Simulation summary

With r2SCAN+rVV10, we obtain for gold (111) surface, bare before adsorption, with 13.7 × 10¹⁴ O atoms/cm² adsorbed (A = 0.87 nm² per surface cell) (remark: a rebuilt layer, which a real surface needn't reach) a mean net atomic charge (Bader) of added O with 3 Au neighbors of -0.78 e and a mean O-Au bond length for added oxygen bonded to 3 Au of 2.075 Å.

Calculations on the β-Si$_3$N$_4$(0001) surface with NH$_2$ and NH densities of 6.0 and 6.0 per nm², after 0.7 HF per nm² were adsorbed (A = 1.50 nm² per surface cell) with r2SCAN+rVV10 yield a mean net atomic charge (Bader) of added F with 1 Si neighbors of -0.89 e and a mean F-Si bond length for added fluorine bonded to 1 Si of 1.612 Å.

With r2SCAN+rVV10, we obtain for iridium (100) surface, bare before adsorption, with 3.4 × 10¹⁴ F atoms/cm² adsorbed (A = 1.18 nm² per surface cell) a mean net atomic charge (Bader) of added F with 2 Ir neighbors of -0.59 e and a mean F-Ir bond length for added fluorine bonded to 2 Ir of 2.089 Å.

With r2SCAN+rVV10, we obtain for Ge(100)-(2×1) slab, one OH plus one H per dimer, every OH on the same row side, after F substitution of 1.6 OH per square nanometre (A = 1.28 nm² per surface cell) a mean net atomic charge (Bader) of added F with 1 Ge neighbors of -0.72 e and a mean F-Ge bond length for added fluorine bonded to 1 Ge of 1.759 Å.

With r2SCAN+rVV10, we obtain for GaN(0001) after 1.9 HF per nm² adsorb on a surface having three Ga–NH$_2$ and one Ga–NH$_3$ per four top-layer Ga atoms (A = 1.05 nm² per surface cell) (remark: the polar slab has an unscreened field) a mean net atomic charge (Bader) of added F with 1 Ga neighbors of -0.80 e and a mean F-Ga bond length for added fluorine bonded to 1 Ga of 1.836 Å.

With r2SCAN+rVV10, we obtain for SiO$_2$(0001) α-quartz surface bearing 9.7 F atoms per square nanometre, after each of 4.2 O atoms per square nanometre was swapped for 2 F atoms (A = 1.44 nm² per surface cell) a mean net atomic charge (Bader) of added F with 1 Si neighbors of -0.86 e and a mean F-Si bond length for added fluorine bonded to 1 Si of 1.570 Å.

With r2SCAN+rVV10, we obtain for initially bare tetragonal SrTiO3(001), TiO2-ended, after adsorbing 5.0 HBr per nm² (1.21 nm² cell) (remark: a rebuilt layer, which a real surface needn't reach) a mean net atomic charge (Bader) of added Br with 1 Ti neighbors of -0.58 e and a mean Br-Ti bond length for added bromine bonded to 1 Ti of 2.474 Å.

With r2SCAN+rVV10, we obtain for silver (100) surface, bare before adsorption, with 18.1 × 10¹⁴ F atoms/cm² adsorbed (A = 1.33 nm² per surface cell) (remark: a rebuilt layer, which a real surface needn't reach) an average Bader effective charge of introduced F bonded to 6 Ag, at least one at a height exceeding 0.6 Å above that F of -0.75 e and a mean F–Ag bond distance for added F coordinated to 6 Ag and lying more than 0.6 Å below at least one of them of 2.481 Å.

With r2SCAN+rVV10, we obtain for I-covered InP(110) at a coverage of 8.2 I atoms/nm², starting from the clean surface (A = 1.47 nm² per surface cell) (remark: a rebuilt layer, which a real surface needn't reach) a mean net atomic charge (Bader) of added I with 1 In neighbors of -0.40 e and a mean I-In bond length for added iodine bonded to 1 In of 2.700 Å.